At the DFT-LDA level, AlSi$_2$TaO$_8$ in No. 119 shows a volume of 9.6 Å³ per atom.
At the GGA-PBE level, a (010)-oriented surface of Y$_2$GaSn$_2$As in No. 38 (6.6 Å film) shows a surface energy of 0.76 J/m².